Simulation summary

## AlTe (P63/mmc), (0001) surface, against: TiO2
band alignment (HSE06, as a correction to r2SCAN+rVV10) results
HSE06 conduction band offset at the most stable surface relative to rutile TiO₂: 1.22 eV
HSE06 valence band offset E_v(rutile TiO₂) − E_v(material): -3.48 eV
lower of the electron and hole barriers from rutile TiO₂ at the HSE06 level: -3.48 eV

## chalcopyrite CdGeAs₂(1 1 0) surface, against: TiO2
band alignment (HSE06, as a correction to r2SCAN+rVV10) results
HSE06 conduction band offset at the most stable surface relative to rutile TiO₂: 0.34 eV
HSE06 valence band offset E_v(rutile TiO₂) − E_v(material): -3.21 eV
lower of the electron and hole barriers from rutile TiO₂ at the HSE06 level: -3.21 eV

## ZnInGa₂As₃Te(1 1 0) surface (No. 36), against: TiO2
band alignment (HSE06, as a correction to r2SCAN+rVV10) results
HSE06 conduction band offset at the most stable surface relative to rutile TiO₂: 0.98 eV
HSE06 valence band offset E_v(rutile TiO₂) − E_v(material): -3.19 eV
lower of the electron and hole barriers from rutile TiO₂ at the HSE06 level: -3.19 eV

## WMo₂Te₆(0 0 1) surface (No. 63), against: TiO2
band alignment (HSE06, as a correction to r2SCAN+rVV10) results
HSE06 conduction band offset at the most stable surface relative to rutile TiO₂: 1.12 eV
HSE06 valence band offset E_v(rutile TiO₂) − E_v(material): -3.27 eV
lower of the electron and hole barriers from rutile TiO₂ at the HSE06 level: -3.27 eV

## LaYS₄(1 0 0) surface (No. 4), against: TiO2
band alignment (HSE06, as a correction to r2SCAN+rVV10) results
HSE06 conduction band offset at the most stable surface relative to rutile TiO₂: 0.04 eV
HSE06 valence band offset E_v(rutile TiO₂) − E_v(material): -2.38 eV
lower of the electron and hole barriers from rutile TiO₂ at the HSE06 level: -2.38 eV

## stannite Cu₂CdSiTe₄(0 0 1) surface, against: TiO2
band alignment (HSE06, as a correction to r2SCAN+rVV10) results
HSE06 conduction band offset at the most stable surface relative to rutile TiO₂: 1.28 eV
HSE06 valence band offset E_v(rutile TiO₂) − E_v(material): -3.38 eV
lower of the electron and hole barriers from rutile TiO₂ at the HSE06 level: -3.38 eV

## NaNbMo₂S₆(0001) surface (No. 147), against: TiO2
band alignment (HSE06, as a correction to r2SCAN+rVV10) results
HSE06 conduction band offset at the most stable surface relative to rutile TiO₂: 0.08 eV
HSE06 valence band offset E_v(rutile TiO₂) − E_v(material): -2.44 eV
lower of the electron and hole barriers from rutile TiO₂ at the HSE06 level: -2.44 eV